Calculated properties

The reaction SiH2I2 → SiH2I* + I* at a full inhibitor layer of butanethiol (bound by BuSH → C4H9* + S* + ½ H2; 2.7 per nm²) on bare W(110) (1.48 nm² cell, gas at 10 Pa) was studied in transition-state theory on r2SCAN+rVV10 (remark: not checked against measurements; from a constrained structure, not a true saddle; other bonds change too; the inhibitors move aside, over an unknown barrier; the top may be a constrained point on the way into the layer; with estimated vibrations), where its log10 of the reverse rate constant in s⁻¹ at 400 °C equals -15.5.

Within transition-state theory on optB88-vdW//r2SCAN+rVV10, the reaction HfCp(NMe2)3 → C11H22HfN3* + H* (by C-H scission; HfCp(NMe2)3 = (cyclopentadienyl)tris(dimethylamido)hafnium) at a full inhibitor layer of iodoethane (bound by EtI → C2H5* + I*; 2.7 per nm²), less one molecule per cell, on bare Cu(111) (1.48 nm² cell, gas at 10 Pa) (remark: not checked against measurements; a product has no bond to the surface, and might desorb; with estimated vibrations) is found to have a log10 of the reverse rate constant in s⁻¹ at 250 °C of 11.0.

The reaction [C4H10N]H* + RuO4 → [C4H10N]ORuO2(OH)* at a full inhibitor layer of butylamine (bound by BuNH2 → C4H11N*; 1.7 per nm²) on amorphous Si<sub>3</sub>N<sub>4</sub> film surface with NH<sub>2</sub> and NH site densities of 4.3 and 4.3 nm⁻², respectively (surface cell area 1.16 nm², p = 10 Pa) was studied in transition-state theory on r2SCAN+rVV10 (remark: not checked against measurements; its edge-sharing tetrahedra may be unusually reactive; one patch of a glass that a learned potential made; the slab has a lower form; with estimated vibrations), where its log10 of the reverse rate constant in s⁻¹ at 250 °C equals -6.4 and its log10 of the reaction probability per impingement at T = 250 °C equals -1.0.

Within transition-state theory on HSE06-D3(BJ)//r2SCAN+rVV10, the reaction [C4H9S]* + MoO2Cl2 → Cl* + [C4H9S]MoO2Cl at a full inhibitor layer of butanethiol (bound by BuSH → C4H9S* + H*; 0.8 per nm²) on unpassivated a-HfO<sub>2</sub> slab without adsorbates (surface cell area 1.19 nm², p = 10 Pa) (remark: not checked against measurements; an unconfirmed saddle; in the adsorbed product the ligand only bridges to the surface; one patch of a glass that a learned potential made; with estimated vibrations) is found to have a log10 of the reverse rate constant in s⁻¹ at 400 °C of 8.0.

Within transition-state theory on optB88-vdW//r2SCAN+rVV10, the reaction MoCl5 → MoCl4* + Cl* at a full inhibitor layer of acetylacetone (enol) (bound by Hacac → C5H7O2* + ½ H2; 2.5 per nm²), less one molecule per cell, on clean ruthenium (0001) surface (surface cell area 1.57 nm², p = 10 Pa) (remark: not checked against measurements; its electronic state is in doubt; with estimated vibrations) is found to have a log10 of the reverse rate constant in s⁻¹ at 400 °C of 8.7 and a log10 of the reaction probability per impingement at T = 400 °C of 0.0.

The reaction O-H* + InCp → O-In* + CpH (InCp = (cyclopentadienyl)indium) on a-Al<sub>2</sub>O<sub>3</sub> slab with 7.2 surface OH per nm² (surface cell area 1.11 nm², p = 10 Pa) was studied in transition-state theory on HSE06-D3(BJ)//r2SCAN+rVV10 (remark: r2SCAN+rVV10 missed its lab check on sticking probabilities; one patch of a glass that a learned potential made; the slab has a lower form), where its log10 of the reverse rate constant in s⁻¹ at 250 °C equals 6.5 and its log10 of the reaction probability per impingement at T = 250 °C equals -2.0.

Within transition-state theory on optB88-vdW//r2SCAN+rVV10, the reaction HfCl4 → HfCl3* + Cl* on clean molybdenum (110) surface (surface cell area 1.12 nm², p = 10 Pa) (remark: r2SCAN+rVV10 missed its lab check on sticking probabilities; an unconfirmed saddle; the product is barely a minimum; with estimated vibrations) is found to have a log10 of the reverse rate constant in s⁻¹ at 250 °C of 12.7.

The reaction [C4H10N]* + Ru(tmm)(CO)3 → [C4H10N]Ru(tmm)(CO)2* + CO (Ru(tmm)(CO)3 = tricarbonyl(trimethylenemethane)ruthenium) at a full inhibitor layer of butylamine (bound by BuNH2 → C4H10N* + ½ H2; 5.6 per nm²), less one molecule per cell, on clean TiN(100) (surface cell area 1.78 nm², p = 10 Pa) was studied in transition-state theory on r2SCAN+rVV10 (remark: not checked against measurements; a higher saddle may lie on the way; a spectator ligand has slipped on or left its metal; an unconfirmed saddle; with estimated vibrations), where its log10 of the reverse rate constant in s⁻¹ at 250 °C equals 9.7 and its log10 of the reaction probability per impingement at T = 250 °C equals -22.5.